At the DFT (LDA) level, In$_{2}$AlSe$_{2}$S$_{2}$ in C2/m, No. 12 shows an electronic density of states near the Fermi level (within about 0.4 eV) of 0.226 states/eV per atom.
At the DFT (LDA) level, ZrNb2ReS8 in P3m1 shows an electronic density of states near the Fermi level (within about 0.4 eV) of 0.617 states/eV per atom and a largest local magnetic moment (spin contribution) of 0.001 μ_B.